Simulation summary

We ran ωB97M-V/SMD//B3LYP-D4 with no outer waters on the aqueous-phase ligand exchange [Ni(H2O)6]²⁺ + H2PO4⁻ → [Ni(H2PO4)(H2O)5]⁺ + H2O (ligand, in any protonation state: phosphate) (remark: this method missed its lab check; the method's mean absolute error on like measurements is 8.1 log units) and found that its log10 of the stability constant at 25 °C is 6.1 and its Δ_rG⦵(25 °C) is -35.0 kJ/mol.
When the reaction Ir(Me-amd)(CO)2(g) + 1/2 [AlI3]2(g) → IrAl(s) + CH3NC(CH3)NCH2(g) + 2 CO(g) + 1/2 H2(g) + 3/2 I2(g) (Me-amd: N,N'-dimethylacetamidinate) is calculated with optB88-vdW//rev-vdW-DF2 (remark: this method missed its lab check, putting depositions too far uphill), the electronic reaction energy ΔE_r is 4.06 eV, the thermodynamic driving force as ΔG of reaction at 200 °C, each gas at 1 bar is 1.53 eV, the thermodynamic driving force as ΔG of reaction at 300 °C, each gas at 1 bar is 1.08 eV and the thermodynamic driving force as ΔG of reaction at 400 °C, each gas at 1 bar is 0.63 eV.
When an 8-layer stack of H-MoTe2 in AbA BcB CaC AbA BcB CaC AbA BcB stacking (sites lettered from the bottom, anions in capitals) is calculated with rev-vdW-DF2 with spin-orbit coupling (remark: not checked against measurements), the fraction of the VBM state localized on layer 6 from the bottom is 0.00 %, the fraction of the VBM state localized on layer 7 from the bottom is 2 %, the fraction of the VBM state localized on layer 8 from the bottom is 98 %, the CBM energy at 0.63 of the distance from Γ to K, referenced to the top-surface vacuum level is -4.468 eV, the proportion of the conduction-band-edge state localised in layer 1 from the bottom is 29 % and the proportion of the conduction-band-edge state localised in layer 2 from the bottom is 40 %.
We ran LC-ωPBE-D3(BJ)/SMD//B3LYP-D4 on the aqueous cleavage of the Si-O bond of Si(OSiH3)3-OH (a cluster model of SiO2) by NH3 (3 further explicit waters, etchant at 1 mol/L, associative path) (remark: this method missed its lab check) and found that its Gibbs free energy of association of the separated reactants into the reactant complex at 25 °C is 11.5 kJ/mol, its activation free energy from the separated reactants to the first transition state (Si–N bond formation) at 25 °C is 60.3 kJ/mol, its Gibbs energy change from the separated reactants to the first intermediate (adduct) at 25 °C is 45.0 kJ/mol, its Gibbs free energy change ΔG on going from the separated reactants to the second TS (Si–O bond formation) at 25 °C is 82.6 kJ/mol, its relative free energy at 25 °C of the adduct formed as the second intermediate, with the sum of the isolated reactants set to zero is 75.8 kJ/mol and its G(TS3, 3 H transfers) − ΣG(isolated reactants) at 25 °C is 96.6 kJ/mol.
When RuCpEt(CO)2 adsorbed on bare Cu(111) (coverage 1.14 per nm², intact) is calculated with r²SCAN+rVV10 (remark: this method missed its lab check), the binding energy to the surface (negative if bound) is -0.86 eV.
We ran RPBE ΔSCF on r²SCAN+rVV10 geometries on a C atom (bonded to 3 C and La; one of 3 alike) of gaseous tris(isopropylcyclopentadienyl)lanthanum (La(iPrCp)3) (isolated molecule) (remark: its lab check passed, but lacked some of these elements) and found that its C 1s ionization potential (IP, relative to vacuum, aligned to one experimental line) is 289.29 eV and its ΔE_B(C 1s) relative to C bound to 4 H in CH4(g) is -1.55 eV.
When a Zn atom (bonded to 4 O at 1.95 to 2.09 Å) in amorphous 2:1:2 indium-gallium-zinc oxide (defect-free, quenched sample 3) is calculated with r²SCAN with semicore states (remark: such values missed their lab check; a learned potential made the glass; the sign means little, as η is near 1), the ⁶⁷Zn quadrupole coupling C_Q (eQV_zz/h) is 18.4 MHz.
When dissociative electron attachment to gas-phase SiH2ClI yielding I⁻ and SiH2Cl is calculated with PBE0-D3(BJ)//ωB97X-D3(BJ) (remark: not checked against measurements), the thermodynamic energy threshold E_thr at 0 K is 0.17 eV.
When one N2 molecule in a-SiCN:H (39 at.% H, Si36N22C28H54) (at one cell's lowest site, centred 2.17 Å from the nearest atom of the undisturbed glass, closest contact N to H 2.57 Å) is calculated with rev-vdW-DF2 on r²SCAN+rVV10 geometries (remark: not checked against measurements; the glass is a bond-switching model), the gas insertion energy E_ins (w.r.t. the free gas, negative for binding) is -0.12 eV.
We ran r2SCAN on Al_Ga–V_In in InGaZnO4 (space group No. 10) (Ga and Zn ordered in rows, charge -3, on the In site with 6 O at 2.15 to 2.21 Å) (remark: such values missed their lab check) and found that its initial-state O 1s core-level binding energy shift relative to the pristine crystal for an atom 1.2 Å from the defect center is -2.05 eV, its initial-state O 1s core-level binding energy shift relative to the pristine crystal for an atom 1.9 Å from the defect center is -1.06 eV, its initial-state O 1s core-level binding-energy shift relative to the perfect crystal (single atom 2.8 Å from the defect center, lower value of the 2 inequivalent sites at that distance) is -1.94 eV, its initial-state ΔE_B(O 1s) w.r.t. perfect crystal (one atom at r = 2.8 Å from defect center, higher-valued of 2 site types at this r) is -1.72 eV, its initial-state O 1s core-level binding energy shift relative to the pristine crystal for an atom 3.0 Å from the defect center is -0.95 eV and its initial-state O 1s core-level binding energy shift relative to the pristine crystal for an atom 3.1 Å from the defect center is -0.97 eV.
When a surface Co atom (bonded to 9 Co, and to N of the adsorbate; 0.2 Å above the adsorbate-free surface's top heavy atom; one of 2 alike) beside intact adsorbed SiMe2(NMe2)2 on pristine cobalt (0001) substrate (coverage 1.19 per nm²) is calculated with RPBE ΔSCF on r²SCAN+rVV10 geometries (remark: its lab check passed, but had no case like this; its calibration, in a metal, may not carry over; about the mean of a spin-split line), the Co 2p3/2 core-level binding energy relative to E_F (calibrated against one experimental peak) is 778.12 eV.
When the loosely packed step along the [11-2] direction on the (111) facet of Al3Sc (L12 structure, unreconstructed, one layer high, from the vicinal (132) surface with terraces 5.8 Å wide, lowest-energy edge termination in PBEsol at midway chemical potentials, whose least coordinated atom is Sc with 6 neighbours, with 0.33 more Sc atoms per period than the crystal and its terraces would have) is calculated with PBEsol (remark: such dipoles came out smaller than the few measured ones), the step dipole moment per repeat unit (positive when it reduces the work function) is 1.345 D.
We ran DD-PBE0 + transition-state theory with r²SCAN prefactors on O-vacancy defect in a-In-Ga-Zn-O of metal composition In:Ga:Zn = 1:1:2 (atomic) (162-atom sample no. 8) (remark: a learned potential made the glass; not checked against measurements; corrected for the glass's own relaxation) and found that its diffusion activation energy of the defect (charge state +2, 100–400 °C) is 1.07 eV and its base-10 logarithm of the diffusivity prefactor D_0 in cm²/s in the +2 charge state, 100–400 °C is -1.9.
We ran r²SCAN+rVV10 on the surface obtained from clean α-Al2O3(0001) by exchanging 5.1 O/nm² for 2 Cl apiece (1.37 nm² cell) (remark: a rebuilt layer, which a real surface needn't reach) and found that its valence band maximum of the slab relative to vacuum is -8.11 eV and its LUMO energy of the slab with respect to the vacuum level is -4.46 eV.
When an unsupported ultrathin film of rutile-phase TiO2 (P42/mnm) consisting of 6 cation planes parallel to (101) (at -2% biaxial strain, bare) is calculated with one-shot HSE06 on r²SCAN+rVV10 orbitals and geometries (remark: not checked against measurements; one-shot gaps come out too wide in this compound; the k-mesh can miss a band edge), the EA (bulk band edge, mean of both faces) is 3.87 eV.
When the reaction O-H* + Hf(NMe2)4 → O-Hf(NMe2)3* + HNMe2 (Hf(NMe2)4 = tetrakis(dimethylamido)hafnium) at a full inhibitor layer of methanethiol (bound by MeSH + OH* → CH3S* + H2O; 3.3 per nm²), less one molecule per cell, on amorphous HfO2 with 6.7 OH per nm² (1.19 nm² cell, gas at 10 Pa) is calculated with transition-state theory on HSE06-D3(BJ)//r²SCAN+rVV10 (remark: not checked against measurements; one patch of a glass that a learned potential made; with estimated vibrations), the log10 of net reaction events per site per second at 150 °C, disregarding competing reactions is 4.1, the log10 of net reaction events per site per second at 250 °C, disregarding competing reactions is 4.1 and the log10 of net reaction events per site per second at 350 °C, disregarding competing reactions is 4.0.
When Zn on N's site in ZrN (space group Fm-3m) (rich limits set by the pure elements or spontaneous vacancies, ignoring other compounds) is calculated with optB86b-vdW on r²SCAN geometries (remark: not checked against measurements), the solution energy of Zn under Zr-rich conditions, relative to bulk Zn is 3.11 eV and the solution energy of Zn under N-rich conditions, relative to bulk Zn is 5.93 eV.
When the initial uptake of bis(cyclopentadienyl)ruthenium with no inhibitor on bare Cu(111) versus methylated amorphous SiO2 (a model of SiOCH), with 2.8 Si-CH3 and 1.4 OH per nm² (precursor at 10 Pa) is calculated with transition-state theory on optB88-vdW//r²SCAN+rVV10 (no better than guessing on published processes) (remark: r2SCAN+rVV10 missed its lab check on sticking probabilities; first steps on ideal surfaces, not a film's selectivity; one patch of a glass that a learned potential made; the slab may have a lower form; this approach missed its lab check on selectivity; uptake on Cu(111) may be too high; uptake on SiOCH may be too low), the log10 of the uptake rate ratio of Cu(111) to SiOCH at 150 °C is 11.2, the log10 of the uptake rate ratio of Cu(111) to SiOCH at 250 °C is 8.3 and the log10 of the uptake rate ratio of Cu(111) to SiOCH at 350 °C is 6.5.
When Be_Si in alpha-quartz SiO2 (space group No. 154) (charge -1, spin 1/2, about C1 symmetry, nucleus: O with 2 Si at 1.61 to 1.63 Å, 4.8 Å from the atom with the most spin) is calculated with DD-PBE0 on HSE06 geometries, the ¹⁷O A_iso is -7.82 MHz, the ¹⁷O axial hyperfine parameter b with A∥ = a + 2b is -3.19 MHz, the quadrupolar coupling constant χ of oxygen-17 is -5.72 MHz and the atomic spin population (Voronoi partitioning) is 0.016 electrons.
When Gd-doped wurtzite GaN with Gd on 16.7% of cation sites (stress-free, one quasi-random Ga40Gd8N48 cell, single domain) is calculated with r²SCAN+rVV10 (remark: not checked against measurements), the C11 is 283 GPa, the C12 is 132 GPa, the C13 is 113 GPa, the C33 is 289 GPa and the C44 is 74 GPa.
When the gas-phase dissociation PhSH → C6H5S (SMILES [S]c1ccccc1) + H (parent molecule: benzenethiol) is calculated with PBE0-D3(BJ)//ωB97X-D3(BJ) (remark: not checked against measurements), the BDE at 0 K is 3.26 eV.
When the SiCl2/TiSi2(021) adsorption system (C49 phase, Si outermost layer, axes ordered a < c < b) is calculated with rev-vdW-DF2 (remark: this method missed its lab check), the ΔE_ads (negative for stable adsorption) is -2.13 eV and the energy of formation from HCl(g), SiH4(g) and H2(g) is -2.33 eV.
We ran DD-PBE0 on O_i defect in amorphous In-Zn oxide, cation ratio In:Zn = 2:1 (at a site where it rests at charge 0 as a peroxide ion, with O bonded to Zn at 2.08 Å, In at 2.18 Å, In at 2.44 Å, and O bonded to In at 2.26 Å, In at 2.27 Å) (remark: a learned potential made the glass; not checked against measurements, and a related check on crystals missed; a single hole may be bound too weakly; one site in one model; includes a lasting rearrangement of the glass) and found that its (−1/0) thermodynamic transition level below the conduction band edge is 0.60 eV, its (−2/−1) thermodynamic transition level below the conduction band edge is 1.57 eV, its (−1/0) thermodynamic transition level above the valence band edge is 1.99 eV and its (−2/−1) thermodynamic transition level above the valence band edge is 1.02 eV.
When defect complex of an oxygen vacancy and an added sulfur atom near the a-HfO2/a-InGa3Zn2O8 heterointerface (0.7 Å into the amorphous InGa3Zn2O8 from interface 1) is calculated with HSE06 (remark: one site in one model; shallow levels aren't counted; includes a wider rearrangement of the stack), the stable charge state q at E_F = E_V (amorphous InGa3Zn2O8) is 4 e and the equilibrium defect charge in the n-type limit, E_F = E_C of amorphous InGa3Zn2O8 is 0.00 e.
We ran rev-vdW-DF2 on atomic Cl adsorbed on Ni/Si-terminated NiSi(010) (axes b < a < c) (remark: this method missed its lab check) and found that its ΔE_ads (negative for stable adsorption) is -3.61 eV and its ΔE_f [HCl(g)/H2(g) reference] is -1.34 eV.
When Mo(CO)6 adsorbed on a full inhibitor layer of 2,2,6,6-tetramethyl-3,5-heptanedione (enol) (bound by Hthd → C11H19O2* + ½ H2; 1.3 per nm²) on clean (110) surface of molybdenum (1.54 nm² cell) is calculated with transition-state theory on r²SCAN+rVV10 (remark: not checked against measurements; it binds more strongly between the inhibitors; with estimated vibrations), the log10 of the rate coefficient for molecular desorption in s⁻¹ at 150 °C is 12.4.
We ran ωB97M-V/SMD//B3LYP-D4 on the aqueous cleavage of the In-O bond of In(OH)2(H2O)-OSn(OH)3 (a cluster model of an oxide of In, Ga, Zn or Sn, such as IGZO or ITO) by water (3 further explicit waters, in pure water, hydrolysis) (remark: this method missed its lab check; includes the metal's uptake of water; the metal may hold too few waters; forms with a further bridge, which can be much lower, were left out) and found that its electronic energy of the pre-reaction complex with respect to the separated reactants is -143.6 kJ/mol, its transition-state electronic energy for In–O bond cleavage relative to separated reactants is -119.6 kJ/mol and its ΔE_elec of the product complex vs. separated reactants is -120.4 kJ/mol.
We ran rev-vdW-DF2 on SiCl3I adsorbed on Si-terminated TaSi2(10-12) (remark: this method missed its lab check on binding energies) and found that its harmonic Gibbs free energy of adsorption at 10 Pa and 200 °C is 0.79 eV, its harmonic Gibbs free energy of adsorption at 10 Pa and 300 °C is 1.05 eV and its harmonic Gibbs free energy of adsorption at 10 Pa and 400 °C is 1.30 eV.
When Y_Hf–V_O pair at the 180° (100) DW in polar o-phase HfO2 (Pca2_1) (with the tetragonal pattern reversed and the polar layers in register, charge +1, defect at (0, 0, 0) and (0.25, -0.25, 0.25) of the non-polar parent's cell, 3-fold O site, one defect per 51 Å² of wall, wall moving with oxygen crossing the cation plane) is calculated with LDA on r²SCAN+rVV10 geometries (remark: not checked against measurements), the DW migration barrier, defect-free, same wall area is 0.124 eV.
We ran r²SCAN-D4//ωB97X-D3(BJ) on the product complex for WF6 + Si(NH2)3 → WF5 + SiF(NH2)3 in the gas phase (doublet; second reactant: a molecular model of a K centre, which is a threefold Si with an unpaired electron; surface modeled: silicon nitride) (remark: not checked against measurements; strong spin-orbit coupling is left out) and found that its enthalpy minus the summed enthalpies of the isolated reactants, all at 298 K is -283.0 kJ/mol.
We ran r²SCAN+rVV10 on the reaction NH3(g) → N(surface) + 3/2 H2(g) on N-covered Al(110) at a coverage of 6.7 N atoms/nm², starting from the clean surface (0.90 nm² cell) (remark: this method missed its lab check; a rebuilt layer, which a real surface needn't reach) and found that its coverage-averaged reaction energy, 0 → this coverage is -0.93 eV.
When Fe_Si in diamond cubic Si (charge 0, spin 2, about Cs symmetry) is calculated with DD-PBE0 on HSE06 geometries, the net spin magnetization summed over all Fe sites is 3.32 electrons and the net spin magnetization summed over all Si sites is 0.68 electrons.